Simulation summary

Formula & Space group & Case & Functional & Result \\
\hline
Rb3PtO2 & P42/mnm & - & GGA-PBE & formation energy -0.92 eV/atom \\
Ge3Si(11-20) surface & No. 160 & 10.0 Å slab, dangling bonds saturated with H & HSE06@PBE & electron affinity 3.30 eV \\